Task: estimate the DFT-r2SCAN result for La2BiSn3O6Br3 [Cm].
Answer: harmonic mean of the directional hole effective masses 1.118 m₀ and ΔE_mix vs. Fmm2 LaSnO2Br and Fmm2 BiSnO2Br -5.912 meV/atom

Task: estimate the HSEsol result for Br substituting for Cl in KCuFCl2 [I4/mcm] (1 in 12).
Answer: electronic DOS in a window of about ±0.4 eV centered on the Fermi energy 0.149 states/eV per atom

Q: What does DFT-r2SCAN give for P substituting for O (site 2 of 2) in La3BiO6 [R-3] (1 in 24)?
A: The total spin moment per cell is 1 μ_B and the maximum atom-resolved spin moment is 0.540 μ_B.

Task: estimate the DFT (LDA) result for the (101) surface of Y5Sc4In4 [I4/m] (4.4 Å film) (remark: doubtful: it includes the strain energy of another functional's geometry).
Answer: surface energy 1.4 J/m^2

Task: estimate the r2SCAN+SOC result for a neutral Au interstitial in AuSbTe2 [Cmmm] (32-atom cell, from the pure elements) (remark: doubtful: it includes the strain energy of another functional's geometry).
Answer: E_f 1.3 eV

Task: estimate the DFT-r2SCAN result for a neutral vacant tin site (Va_Sn) (12-fold site) in Y2Sn3Sb [I4_1/amd] (simulation box of 24 atoms).
Answer: electronic DOS in a window of about ±0.4 eV centered on the Fermi energy 0.462 states/eV per atom

Q: What does DFT-HSE06 give for the (110) surface of TaMn2Ge [Fm-3m] (10.4 Å film)?
A: The net spin moment is 1.5 μB per atom.

Q: What does PET-OMat-S (machine-learned potential) give for CrIr2 [Cmcm]?
A: The lowest optical phonon frequency at Γ (imaginary shown as negative) is 96.81 1/cm.

Task: estimate the DFT-r2SCAN result for a neutral aluminum-on-sodium antisite (Al_Na) in a sheet of NaAlP2Se6 (simulation box of 40 atoms).
Answer: thickness excluding van der Waals radii 3.469 Å, mean radial shift ⟨Δr⟩ of the defect's first neighbours (negative if inward) -0.347 Å and maximum change in position of a host atom 0.352 Å

Task: estimate the DFT (LDA) result for an arsenic atom occupying an antimony lattice site (As_Sb) (5-fold site) in a sheet of InSb2S4F (site fraction 1/8) (remark: doubtful).
Answer: ionisation energy 6.1 eV

Task: estimate the DFT-HSE06 result for a neutral vacant sulfur site (Va_S) (site 4 of 5) in CdZn5S5Se [Cm] (simulation box of 36 atoms).
Answer: mean radial shift ⟨Δr⟩ of the defect's first neighbours (negative if inward) -0.203 Å and maximum change in position of a host atom 0.610 Å

Task: estimate the r2SCAN+SOC result for the Pd2Sn4Sb(10-11) surface [R-3m] (7.7 Å thick film) (remark: doubtful: it includes the strain energy of another functional's geometry).
Answer: surface energy 0.5 J/m^2

Q: What does mBEEF give for MnP-type zirconium monotelluride?
A: The theoretical bandgap is 0.0 eV.

Q: What does DFT-r2SCAN give for a selenium atom occupying a titanium lattice site (Se_Ti) in ramsdellite-type titanium dioxide (site fraction 1/8)?
A: The theoretical largest gap near EF is 2.207 eV and the theoretical electronic gap between occupied and empty levels is 2.207 eV.
Experimentally, undoped TiO2 (anatase, I41/amd) has a band gap of 3.2 eV.

Task: estimate the DFT-r2SCAN result for the (11-20) surface of CoSb2O6 [P-31m] (10.4 Å film) (remark: not the ground state).
Answer: EA 6.0 eV

Q: What does r2SCAN+SOC give for Pd5Ge [C2/m] (remark: doubtful: it includes the strain energy of another functional's geometry)?
A: The formation energy from the elements is -0.3 eV atom⁻¹.

Task: estimate the DFT-PBEsol result for the RbCdInCl6(11-20) surface [P312] (6.7 Å thick film).
Answer: ionisation energy 7.5 eV

Task: estimate the WC result for the Au4Ag5In(100) surface [C2/m] (7.2 Å thick film).
Answer: WF 4.4 eV

Q: What does r2SCAN+D3(BJ)-ATM give for a neutral vacant arsenic site (Va_As) (site 3 of 6) in In5AlAs6 [Pm] (simulation box of 24 atoms) (remark: doubtful)?
A: The total spin moment per cell is 0.419 μ_B and the maximum atom-resolved spin moment is 0.048 μ_B.

Task: estimate the DFT-r2SCAN result for an yttrium atom occupying a titanium lattice site (Y_Ti) in MoSi2-type Ti2Pd [I4/mmm] (site fraction 1/18).
Answer: energy of substitution 1.0 eV

Task: estimate the MS-PBEl result for ScV2 [I4/mmm] (remark: doubtful: it includes the strain energy of another functional's geometry).
Answer: formation energy from the elements 0.1 eV atom⁻¹

Task: estimate the DFT-r2SCAN result for Cs2MnCl6 [Fm-3m].
Answer: atomic volume 30 Å3/atom

Q: What does DFT (LDA) give for the (001) surface of Sc2Ge [P4/nmm] (14.8 Å film)?
A: The WF is 3.3 eV.

Task: estimate the DFT-PBEsol result for Ir substituting for Co (site 4 of 5) in Co5Pt7 [Cm] (1 in 15).
Answer: energy of substitution 0.3 eV

Q: What does DFT-r2SCAN give for BeZnS2 [Pna2_1]?
A: The a is 6.238 Å, the lattice constant b is 7.253 Å and the c is 5.949 Å.

Q: What does DFT-r2SCAN give for Ga3AlN4 [Fmm2]?
A: The a is 6.317 Å, the lattice constant b is 12.63 Å and the c is 8.926 Å.

Q: What does DFT-PBEsol give for a lead atom occupying a vanadium lattice site (Pb_V) in L12 VPd3 (25% Pb doping) (remark: not the ground state)?
A: The a is 3.888 Å, the average nearest-neighbor distance at the 12-coordinate dopant site is 2.818 Å and the atomic volume change ΔΩ/Ω0 is 4.001 %.

Task: estimate the DFT-PBEsol result for N substituting for O (site 2 of 2) in Ca3RuO6 [R-3] (1 in 24).
Answer: theoretical electronic gap between occupied and empty levels 0.000 eV

Task: estimate the optB88-vdW result for CuAgHPS4 [P1].
Answer: theoretical bandgap 1.7 eV

Q: What does DFT-PBEsol give for a neutral silver-on-indium antisite (Ag_In) in Au4Ag5InSn2 [P3m1] (48-atom host supercell, chemical potentials taken from the elemental phases) (remark: doubtful)?
A: The E_f is -0.2 eV.

Q: What does rVV10 give for a two-dimensional crystal of antimony phosphide [R3m] (1 monolayer)?
A: The cleaving energy is 0.6 J/m^2.

Task: estimate the PBEsol+D3(BJ) result for a neutral vacant lithium site (Va_Li) in NaLiSiH6 [P312] (72-atom host supercell, chemical potentials taken from the elemental phases) (remark: doubtful: it includes the strain energy of another functional's geometry).
Answer: E_f 3.5 eV